- gaseous SiO: PBE0-D3(BJ) dipole moment 3.14 D, HOMO energy -8.82 eV, calculated HOMO-LUMO gap 6.79 eV, zero-point energy 7.6 kJ/mol, standard entropy at 298 K 212 J/(mol K)
- gaseous Zr(C11H19NSi)Cl2 (C11H19NSi has SMILES CC(C)(C)[N-][Si](C)(C)c1ccc[cH-]1), from the crystal with space group P-1, 2 formula units per primitive cell, hypothetical packing copied from the Ti analogue, an ordered model of a disordered crystal: rev-vdW-DF2 dipole moment 3.50 D, mean Zr-Cl bond length 2.397 Å, mean Zr-N bond length 2.065 Å, mean Zr-C bond length 2.503 Å
- gaseous Rh(C2H4)(CO), name: carbonyl(ethylene)rhodium: ωB97M-V without VV10//ωB97X-D3(BJ) dipole moment 1.49 D
- gaseous SnCl3(NHiPr): PBE0-D3(BJ) dipole moment 3.47 D, HOMO energy -7.64 eV, calculated HOMO-LUMO gap 5.39 eV, zero-point energy 299.8 kJ/mol, standard entropy at 298 K 466 J/(mol K), harmonic wavenumber of the strongest infrared band 392 cm-1
- gaseous SnMe: PBE0-D3(BJ) (remark: spin-orbit coupling is treated only roughly) dipole moment 0.40 D, HOMO energy -4.58 eV, calculated HOMO-LUMO gap 1.86 eV, zero-point energy 88.0 kJ/mol, standard entropy at 298 K 264 J/(mol K), harmonic wavenumber of the strongest infrared band 476 cm-1
- gaseous TeH(vinyl), name: hydrido(vinyl)tellurium: ωB97M-V without VV10//ωB97X-D3(BJ) dipole moment 0.80 D
- gaseous CrBr: PBE0-D3(BJ) dipole moment 5.38 D, HOMO energy -6.12 eV, calculated HOMO-LUMO gap 3.36 eV, zero-point energy 1.8 kJ/mol, standard entropy at 298 K 263 J/(mol K), harmonic wavenumber of the strongest infrared band 300 cm-1
- V–Re pair (neutral atoms, isolated), most stable electronic state found, plus sign indicates excess positive charge on the Re side: scalar-relativistic r²SCAN dipole moment (0.3 Å apart) 1.22 D, dipole moment (0.35 Å apart) 0.74 D, dipole moment (0.4 Å apart) 0.00 D, dipole moment (0.45 Å apart) -3.10 D, dipole moment (0.5 Å apart) -1.00 D, dipole moment (0.6 Å apart) -0.03 D
- gaseous [Zr(iPr)4]2: PBE0-D3(BJ) dipole moment 0.06 D, HOMO energy -6.35 eV, calculated HOMO-LUMO gap 5.46 eV, zero-point energy 1921.2 kJ/mol, standard entropy at 298 K 1108 J/(mol K), harmonic wavenumber of the strongest infrared band 2998 cm-1
- an isolated pair of neutral Kr and Te atoms, lowest electronic state found, positive if the Te end is positive: scalar-relativistic r²SCAN dipole moment (2.2 Å apart) -3.48 D, dipole moment (2.4 Å apart) -3.15 D, dipole moment (2.6 Å apart) -2.76 D, dipole moment (2.8 Å apart) -1.49 D, dipole moment (3 Å apart) -1.10 D, dipole moment (3.25 Å apart) -0.71 D
- gaseous TiCl3(NHEt): PBE0-D3(BJ) dipole moment 3.74 D, HOMO energy -7.95 eV, calculated HOMO-LUMO gap 5.01 eV, zero-point energy 227.0 kJ/mol, standard entropy at 298 K 438 J/(mol K), harmonic wavenumber of the strongest infrared band 515 cm-1
- Mn–Re pair (neutral atoms, isolated), most stable electronic state found, plus sign indicates excess positive charge on the Re side: scalar-relativistic r²SCAN dipole moment (2.2 Å apart) -0.97 D